Simulation summary

Formula; Symmetry; System; Functional; Remark; Result
α-cristobalite SiO₂(101) surface with 4.9 single silanol groups per nm²; -; ordered monolayer of the aminosilane C8H21NSi (O-H* + R-SiMe2(NMe2) → O-SiMe2R* + HNMe2, R = butyl), 2.45 molecules per nm², 2 per cell; rev-vdW-DF2; -; "number of gauche defects in the tails 0 per cell; ⟨N_bonds⟩ (molecule–surface) 1 per molecule; average Si–O bond length (molecule–surface) 1.69 Å"
am-InGaZnO₄ with a surface OH concentration of 6.9 per nm²; -; intact adsorbed InCl3, coverage 0.86 per nm²; r2SCAN on r2SCAN+rVV10 geometries; "one small patch, and a learned potential made the glass; the surface is metastable, as it has a lower form; partly dissociated, with a bond stretched by over 18%; a bond of the surface opens"; adsorbate-induced vacuum level shift relative to the adsorbate-free surface 0.66 eV
reaction Ru(PhEt)* + O* → Ru(cyclo[C(CHCH3)CHCHCHCHCH])* + OH* on Ru(10-11); -; PhEt: ethylbenzene; harmonic transition-state theory on optB88-vdW//rev-vdW-DF2; "the same calculation in rev-vdW-DF2 missed its lab check on barriers; the barrier may be too low, as DFT didn't follow the whole path"; "log10 of the forward rate constant in s⁻¹ at 200 °C, per site at unit coverages 0.8; log10 of the forward rate constant in s⁻¹ at 300 °C, per site at unit coverages 2.9; log10 of the forward rate constant in s⁻¹ at 400 °C, per site at unit coverages 4.4; log10 of the backward rate constant in site⁻¹ s⁻¹ at 300 °C and unit coverages 2.1"
m-HfO₂ (011) slab in vacuum (P21/c, 8 cation layers); -; with 1 × (O replaced by NH) on each face per 37 Å² cell; r2SCAN+rVV10; not checked against measurements; "effective coordination number (ECoN) of cation layer 1, counted from the surface (average of the two surfaces) 5.3; effective coordination number (ECoN) of cation layer 2, counted from the surface (average of the two surfaces) 6.2; effective coordination number (ECoN) of cation layer 3, counted from the surface (average of the two surfaces) 6.8; effective coordination number (ECoN) of cation layer 4, counted from the surface (average of the two surfaces) 6.8"
diamond cubic silicon; Fd-3m; point defect Re_Si, charge +1, spin 1, about Td symmetry; HSE06; a mean over unlike nuclei or directions; "spin population summed over all Re atoms 1.72 electrons; spin population summed over all Si atoms 0.28 electrons"